Calculated properties

1. RhPtNiGa (110) surface (F-43m), 6.3 Å film: hybrid DFT (HSE06) (remark: doubtful: the cells may be in different spin or electronic states, so their differences needn't come from the stated change) density of states within about 0.2 eV of the Fermi level 0.255 states/eV per atom, spin polarisation near the Fermi level -0.44 %, largest spin moment on one atom 1.339 μB
2. TiVAl<sub>2</sub> (100) surface (I4/mmm), 5.8 Å film: DFT (r2SCAN) (remark: doubtful: the cells may be in different spin or electronic states, so their differences needn't come from the stated change) density of states within about 0.2 eV of the Fermi level 0.551 states/eV per atom
3. NbV<sub>6</sub>Mo<sub>2</sub> (C2/m): HISS density of states within about 0.2 eV of the Fermi level 0.907 states/eV per atom
4. Sc4Bi2O (I4/mmm), (100) surface, 4.3 Å film: DFT (r2SCAN) density of states within about 0.2 eV of the Fermi level 1.182 states/eV per atom
5. Y<sub>5</sub>P<sub>4</sub>S (I4/m): TASK density of states within about 0.2 eV of the Fermi level 0.163 states/eV per atom
6. Ta6Ru5Rh (C2/m), (100) surface, 6.2 Å film: hybrid DFT (HSE06) density of states within about 0.2 eV of the Fermi level 0.617 states/eV per atom
7. RbO<sub>2</sub>F<sub>2</sub> (C2/m): MS-B86bl density of states within about 0.2 eV of the Fermi level 0.878 states/eV per atom
8. Ti<sub>2</sub>PSe<sub>2</sub> (R-3m), isolated sheet, 1 layer: r2SCAN+rVV10 density of states within about 0.2 eV of the Fermi level 0.383 states/eV per atom